Formula, Theory, Remark, Spread (standard deviation) of the effective U across sites neighbouring voids [eV]
interstitial O2 molecule in 1:4:1 amorphous In-Ga-Zn oxide (ratio In:Ga:Zn), HSE06 (relaxed in HSE06), "a learned potential made the glass; not checked against measurements, and a related check on crystals missed", 0.46